formula  case  functional  remark  enthalpy of activation at 298 K (singlet pathway, from separated reactants) [kJ mol⁻¹]
gas-phase protolysis Ru(CH2CHCH2)2(cod) + HCOOH → Ru(CH2CHCH2)(HCOO)(cod) + CH3CHCH2  cod: 1,5-cyclooctadiene  ωB97M-V//ωB97X-D3(BJ)  this method missed its lab check on activation energies; part of the path wasn't followed, so the barrier may be higher; a far lower saddle may exist  39.0